OFR2 run on YScCu (I4mm) finished: density of states within about 0.2 eV of the Fermi level = 1.218 states/eV per atom, mean Fermi velocity = 1.974 10⁵ m/s
HSE06 run on gold indium antimonide Au3In4Sb2 (Immm), (1 0 0) surface, film 9.3 angstroms in thickness finished: density of states within about 0.2 eV of the Fermi level = 0.283 states/eV per atom
r2SCAN+SOC run on tungsten molybdenum germanide WMo2Ge6 (Immm) finished: density of states within about 0.2 eV of the Fermi level = 0.175 states/eV per atom
TM run on Ti2As, (001) film, about 14 Å thick, with V for the outermost Ti finished: density of states within about 0.2 eV of the Fermi level = 0.776 states/eV per atom
HSE06 run on intermetallic Sc2NiIn2Sn4 (Cmmm), (1 1 0) surface, film 12.4 angstroms in thickness finished: density of states within about 0.2 eV of the Fermi level = 0.382 states/eV per atom
HSE06 run on intermetallic SrAuAg (Pnma), (1 1 0) surface, film 4.0 angstroms in thickness finished: density of states within about 0.2 eV of the Fermi level = 0.213 states/eV per atom
PBEsol run on iridium nickel boride IrNi3B2 (C2/m), (1 1 0) surface, film 10.1 angstroms in thickness finished: density of states within about 0.2 eV of the Fermi level = 0.602 states/eV per atom
PBEsol run on intermetallic CrIr4 (I4/m), (0 0 1) surface, film 3.8 angstroms in thickness finished: density of states within about 0.2 eV of the Fermi level = 1.594 states/eV per atom, spin polarisation near the Fermi level = 15.81 %, largest spin moment on one atom = 2.143 μB